First-principles data

With r2SCAN+rVV10 with HSE06 band edges, we obtain for S at the Te position in zinc-blende CdTe (under the most favourable growth conditions for the dopant, Δμ_S = -1.57 eV and Δμ_Te = -1.03 eV relative to the elemental phases) (remark: the defect may not keep this charge in a larger cell; not checked against measurements) a formation energy in the -1 charge state with the Fermi level at the valence band maximum of 2.66 eV.

Calculations on a Zn atom (bonded to 4 O; 3.88 Å from the defect) at an O vacancy holding two H (charge 0; as two H on metals; the missing O was bonded to 1 Ga and 3 Zn; nearest metals Ga at 1.7 Å, Zn at 2.2 Å, Zn at 2.4 Å, Zn at 2.5 Å and Zn at 3.3 Å) in amorphous Ga-Zn-O with Ga:Zn = 1:2 with r2SCAN meta-GGA (remark: not checked against measurements; a learned potential made the glass; includes a lasting rearrangement of the glass; with the core hole its sign may differ) yield an initial-state Zn 1s core-level shift (CLS) from the mean Zn binding energy in the defect-free film of 0.29 eV and an initial-state zinc 1s core-electron binding energy minus that of the same atom without the defect of -0.04 eV.

With ωB97M-V//ωB97X-D3(BJ), we obtain for the reaction of VCl4 with SiHCl3 to form V(SiCl3)Cl3 and HCl in the gas phase (remark: spin-contaminated) an Eckart tunneling coefficient of the highest-lying transition state at 100 °C of 1.3, an Eckart tunneling coefficient of the highest-lying transition state at 200 °C of 1.2, an Eckart tunneling coefficient of the highest-lying transition state at 300 °C of 1.1 and an Eckart tunneling coefficient of the highest-lying transition state at 400 °C of 1.1.

Calculations on the reaction Si-O + NH3 → Si-NH2 + H-O of one molecule with one Si-O bond in low-density SiO2 glass (site selected as typical, Si–O distance 1.61 Å, first shell of 4 O for the attacked Si and 2 Si for the leaving O, Si–O–Si = 146°) with PBE0-D3(BJ) on r2SCAN+rVV10 geometries (remark: the glass is a bond-switching model) yield a calculated band gap at Γ of the host cell before the molecule is added of 8.24 eV, a calculated zone-centre energy gap of the cell at the reaction's saddle point of 7.07 eV and a calculated Eg(Γ) of the product cell of 6.77 eV.

Calculations on AlAs (F-43m) with Se replacing 1.56% of the As atoms (3.4×10²⁰ cm⁻³) (neutral dopants arranged periodically, fixed undoped r2SCAN cell, without spin-orbit interaction) with LAK on r2SCAN geometries (remark: not checked against measurements) yield a number of free electrons per dopant atom of 1.

Calculations on a P interstitial defect in RhSi [Pnma, no. 62] (another low-energy configuration, substitutional P on the Si sublattice with the ejected Si left off-lattice, P with 6 Rh and 1 Si neighbors and 0.21 Å from the closest Si site of the perfect crystal) with RPBE on rescaled r2SCAN geometries (remark: not checked against measurements; the lowest interstitial has a host atom off its site, which may take a high barrier to reach) yield a ZPE-uncorrected site energy measured from the r2SCAN-preferred phosphorus site (coordination of 6 Rh and 2 Si, host silicon displaced off the lattice sites) of 0.11 eV.

With LC-ωPBE-D3(BJ)/SMD//B3LYP-D4 with no outer waters, we obtain for the aqueous conversion of [Hf(C6H6NO6)(OH)(H2O)3] (dodecahedral, singlet, ligand bound by 1 amine N and 3 carboxyl O) to [Hf(C6H6NO6)(OH)(H2O)] (octahedral, singlet, ligand bound by 1 amine N and 3 carboxyl O) (balanced by liquid water; ligand, in any protonation state: nitrilotriacetate) (remark: not checked against measurements) a standard Gibbs energy change at 25 °C of 8.5 kJ/mol.

Calculations on gaseous Sb(tBu)Cl2⁻ (doublet, anion of: (tert-butyl)dichloroantimony) with ωB97X-D3(BJ) yield a distance from the antimony centre to a ligand carbon atom of 2.206 angstrom, a distance from the antimony centre to a ligand chlorine atom of 2.609 angstrom, a minimum bond angle θ(C–Sb–Cl) of 90 °, a maximum C–Sb–Cl valence angle of 91 ° and a Cl–Sb–Cl angle of 157 °.

Calculations on the reaction Rh(acac)(cod)* → Rh(cyclo[CH2CH2CHCHCH2CHCHCH])(acac)* + H* on Rh(211) precovered with 7.3 CO per nm² (1.78 nm² cell, acac: acetylacetonate, cod: 1,5-cyclooctadiene) with optB88-vdW//rev-vdW-DF2 (remark: the same calculation in rev-vdW-DF2 missed its lab check on clean surfaces' barriers) yield an intrinsic activation energy of the surface step, from the adsorbed reactant of 1.69 eV.

Calculations on a surface Si atom (bonded to Si and 2 Ge, and to C of the adsorbate; 2.0 Å below the adsorbate-free surface's top heavy atom) beside reacted AlMe2Cl (split into CH3AlCl2 (with Cl from the slab, on Cl) and CH3 (on Si)) on Si0.5Ge0.5(100)-(2×1):Cl with one Cl per dimer atom (θ = 0.82 nm⁻²) with HSE06 ΔSCF on r2SCAN+rVV10 geometries (remark: its lab check passed, but had no case like this; one random arrangement of the alloy; other products may be lower) yield a Si 2p3/2 BE (vs. E_vac of the adsorbate-free surface, one-point calibration to experiment) of 105.44 eV and a silicon 2p3/2 core-electron binding energy shift (ΔCEBE) from the same level in the substrate of 0.01 eV.

Calculations on a C interstitial in diamond (C) (spin-polarized, total moment 1 μB at charge state -1 and 0 μB at charge state -2, not the lowest-energy structure but a metastable one at charge state -2) with HISS (remark: one charge would lose its carrier to a band; such values missed their lab check) yield a Franck–Condon relaxation energy in charge state -1 after a vertical transition from charge state -2 of 0.06 eV, a HR factor, q = -1, starting at the q = -2 geometry of 0.59, a 1D effective phonon energy ħΩ, charge -1, -1/-2 CCD of 98 meV, a Franck–Condon relaxation energy in charge state -2 after a vertical transition from charge state -1 of 0.06 eV, a HR factor, q = -2, starting at the q = -1 geometry of 0.58 and a 1D effective phonon energy ħΩ, charge -2, -1/-2 CCD of 97 meV.

With binary-encounter-Bethe (BEB) theory on G0W0 levels//ωB97X-D3(BJ), we obtain for gaseous GeF4(NH3) (name: amminetetrafluorogermanium) (remark: not checked against measurements) an electron energy at the ionization cross section maximum of 106 eV.

With r2SCAN on HSE06 geometries, we obtain for Ga on Al's site next to interstitial H in theta-Al2O3 [C2/m] (charge 0, spin 1/2, on the Al site with 4 O at a mean 1.77 Å, about C1 symmetry, nucleus: Al with 6 O at 1.82 to 2.02 Å, 4.32 Å from the atom with the most spin) (remark: this charge is never the stable one) an aluminum-27 nuclear quadrupole coupling eQV_zz/h of -5.04 MHz and a N↑ − N↓ in the atom's Voronoi cell of 0.005 electrons.

With RPBE//rev-vdW-DF2, we obtain for the reaction HF* → F* + H* on Ru/Si-terminated CsCl-type RuSi(110) precovered with 10.3 F per nm² (0.97 nm² cell) (remark: the layer has a lower arrangement that the search missed; the barrier may be too high, as the path starts above the reactants' lowest state; the surface itself rearranges; counts from the reactant's rearranged layer; the top may be too high, as its layer is in a higher form than the reactant's; the search may have missed a lower arrangement of the layer; may include a further rebuilding of the surface; the layer is metastable; a lower path, on which other bonds change too, may exist) an ETS relative to the gas-phase reactant of 1.80 eV.

With PBEsol (partly with r2SCAN force constants) + T-matrix and Boltzmann transport, we obtain for Rh at the In position in ZnInGaO4 [R3m, no. 160] (ordered model, q = 0, defect density 1e20 cm⁻³, orientational average) (remark: the same calculation in r2SCAN missed its lab check; the real, disordered material conducts heat much less well) a phononic thermal conductivity kph at 200 K of 36.6 W/m-K, a phononic thermal conductivity kph at 400 K of 15.3 W/m-K and a phononic thermal conductivity kph at 600 K of 9.70 W/m-K.

Calculations on O out-diffusion at the N-terminated ε-TaN(10-11) surface (O coverage 1.2 nm⁻², lowest-energy subsurface site (depth ≤ 2.15 Å) → lowest-energy adsorption site) with r2SCAN+rVV10 + harmonic transition-state theory on rescaled rev-vdW-DF2 geometries and vibrations (remark: not checked against measurements; metastable, as a structure with a displaced host atom lies lower) yield a lg(k/s⁻¹) at 200 °C of 11.6, a lg(k/s⁻¹) at 300 °C of 11.9 and a lg(k/s⁻¹) at 400 °C of 12.1.

With HSE06 hybrid DFT, we obtain for an Al–Al defect pair (Al_In–Al_In) in c-In2O3 (net charge +1, electron spin 1/2, host In sites with 6 bonds to O averaging 2.18 Å and 6 averaging 2.19 Å, symmetry close to C1) a spin population summed over all Al atoms of -0.01 electrons, a spin population summed over all In atoms of -0.01 electrons and a spin population summed over all O atoms of 1.03 electrons.

With r2SCAN meta-GGA, we obtain for an O atom (bonded to 1 In and 3 Zn; to 1 In and 2 Zn without the defect; 3.90 Å from the defect) at interstitial H (charge +1; as a hydroxyl; nearest metals Zn at 2.3 Å, Zn at 2.4 Å, Ga at 2.8 Å, Zn at 3.1 Å and Ga at 3.2 Å) in a-In–Ga–Zn–O with cation ratio In:Ga:Zn = 1:1:2 (remark: not checked against measurements; a learned potential made the glass; without the cell's charged background, about 0.2 eV higher per unit of positive charge; with the core hole its sign may differ) an initial-state O 1s core-level shift (CLS) from the mean O binding energy in the defect-free film of 0.72 eV and an initial-state oxygen 1s core-electron binding energy minus that of the same atom without the defect of 0.97 eV.

With HSE06 hybrid DFT, we obtain for interstitial Fe in ceria (CeO2) [Fm-3m] (remark: a lower state may be missing; a further charge may be stable; this method missed its lab check) a most positive stable charge of 6 e and a lowest stable charge state of 0.00 e.

With r2SCAN meta-GGA, we obtain for a Ta–Lu defect pair (Ta_Hf–Lu_Hf) in monoclinic HfO2 (minimum-energy configuration at every charge state) (remark: its two charges lie on unlike sites or axes; not checked against measurements) an acceptor ionization energy (0/-1) of 4.07 eV, a rate of change with pressure of ET − EV for the (0/-1) level of 17 meV/GPa and a pressure dependence of the (0/-1) level depth below EC, d(EC − ET)/dP of -12 meV/GPa.

With r2SCAN+rVV10, we obtain for NH2 on the Si(100)-(2×1):Br surface, one Br on every dimer atom (molecular adsorption, coverage 0.85 nm⁻²) (remark: not checked against measurements; at best metastable, as a reacted form is lower in r2SCAN+rVV10; a bond of the surface opens) an adsorption energy E_ads (negative = exothermic) of -1.49 eV.

Calculations on a Ca–B defect pair (Ca_Ga–B_Ga) in wurtzite GaN (defect charge of -1) with r2SCAN meta-GGA yield a Bader partial charge q on one nitrogen atom lying 3.6 Å from the defect center of -1.66 e, a mean QTAIM charge q(Ga) of 2 atoms 3.9 Å from the centre of the defect of 1.60 e, a Bader partial charge q on one gallium atom lying 4.3 Å from the defect center of 1.61 e and a Bader partial charge q on one gallium atom lying 4.6 Å from the defect center of 1.61 e.

With ωB97M-V/SMD//B3LYP-D4, we obtain for the third transition state in the aqueous cleavage of the Si-Ge bond of Si(GeH3)(OH)F-GeH3 (a cluster model of SiGe) by OH⁻ (3 further explicit waters, etchant at 1 mol/L, associative path; at this point: H transfer) a q_IAO(central Si) of 1.60 e and an IAO-derived partial atomic charge on the Ge being displaced of -0.11 e.

With r2SCAN meta-GGA, we obtain for an O atom (neighbours Zn at 1.94 Å (which has 3 O), Zn at 2.01 Å (4 O), Zn at 2.01 Å (5 O), Zn at 2.04 Å (4 O); 3.33 Å from the defect) at interstitial H (charge -1; as H on metal; nearest metals Zn at 1.7 Å, Zn at 1.7 Å, Zn at 2.6 Å, In at 2.6 Å and In at 3.3 Å) in amorphous In-Zn-O with In:Zn = 1:5 (remark: not checked against measurements; a learned potential made the glass; usually not the lowest form at this charge; without the cell's charged background, about 0.2 eV higher per unit of positive charge; with the core hole its sign may differ) an initial-state O 1s core-level shift (CLS) from the mean O binding energy in the defect-free film of 0.26 eV and an initial-state oxygen 1s core-electron binding energy minus that of the same atom without the defect of 0.46 eV.

With ωB97X-D3(BJ), we obtain for the protonolysis reaction WBr3Cl2(g) + HCl(g) → WBr2Cl3(g) + HBr(g) a reaction entropy change ΔS at 298 K and a pressure of 1 bar of -3.6 J/(mol K) and a ZPE contribution to the enthalpy of reaction of -0.6 kJ/mol.

With r2SCAN+rVV10, we obtain for the band of the W-F stretch of F bonded to W (one mode per cell) at the reacting site after the step WF4* → WF3* + F* (earlier: WF6 dissociates at its bond to F, then the fragment gives F to the face) on bare Ru(0001) surface (in-plane cell area of 1.0 nm²) (remark: such values missed their lab check in r2SCAN+rVV10; the product may have lower forms) an ω_harm of 642 1/cm.

Calculations on a H–La defect pair (H_i–La_Zr) in monoclinic ZrO2 [P21/c, no. 14] (minimum-energy configuration at every charge state) with DD-r2SCAN (remark: not checked against measurements) yield a (0/-2) level relative to the valence band maximum of 4.50 eV, a rate of change with pressure of ET − EV for the (0/-2) level of -2 meV/GPa and a pressure dependence of the (0/-2) level depth below EC, d(EC − ET)/dP of 4 meV/GPa.

With RPBE on r2SCAN+rVV10 geometries, we obtain for a metal-ferroelectric-metal stack of (001)-oriented Pca2_1 Hf0.5Zr0.5O2 and Si-terminated CoSi2(001) at zero bias (8 cation planes thick, ordered alloy, fluorite-type CoSi2 strained to fit the film, abrupt single-domain model, polarization counted from cubic fluorite, with 1/2 O removed and 1/2 F added for each outermost cation at its top interface, polarized toward the top interface) (remark: the same calculation in HSE06 missed its lab check; the electrode is strained by up to 5.1%) an n-type SBH (polarization away from the interface) of 1.43 eV, an electron injection barrier at the electrode to which the polarization points of 1.67 eV, a p-type Schottky barrier with polarisation pointing away from the interface of 2.71 eV and a Φp (P pointing toward the interface) of 2.47 eV.

With rev-vdW-DF2, we obtain for Al(dmap)I adsorbed on Al/Cu-terminated η2-CuAl(001) (axes b < c < a) (dmap: 1-dimethylamino-2-propoxide) a shortest Al_ads–Al_surf distance of 2.49 angstrom, a shortest interfacial O–Al bond, adsorbate O to surface Al of 1.93 angstrom, a shortest interfacial I–Al bond, adsorbate I to surface Al of 3.04 angstrom, a longest C-C bond length in the adsorbate of 1.53 angstrom, an Al–O bond length in the adsorbate of 1.85 angstrom and a C–O bond length in the adsorbate of 1.45 angstrom.

With HSE06-D3(BJ) on r2SCAN+rVV10 geometries, we obtain for one O atom on freestanding h-BN monolayer with a 4-atom nanopore (one N and its 3 nearest neighbours missing) (at the penetration transition state) (remark: bonds of the sheet break open) a calculated Γ–Γ electronic gap with 68 membrane atoms per supercell of 2.20 eV.

Calculations on Si on C's site next to a vacancy of C in 4H-SiC [P63mc] (on the quasi-cubic site of C and the quasi-cubic site of C, net spin 1 μB at charge -1 and 0 μB at charge -2) with HSE06 hybrid DFT (remark: the same atoms are lower as another defect; it has rearranged away from the named sites) yield a ΔQ (-1/-2) of 6.71 amu^½ Å and a largest atom displacement on changing charge state, -1/-2 of 1.14 angstrom.

Calculations on an O atom (bonded to 4 In; 3.95 Å from the defect) at interstitial H (charge +1; as a hydroxyl; nearest metals In at 2.6 Å, Zn at 2.6 Å, In at 2.7 Å, In at 2.7 Å and In at 3.0 Å) in amorphous In-Zn-O with In:Zn = 2:1 with r2SCAN meta-GGA (remark: such values missed their lab check; a learned potential made the glass; includes a lasting rearrangement of the glass) yield an oxygen-17 quadrupolar coupling C_Q of 2.67 MHz and an electric field gradient asymmetry parameter of 0.64.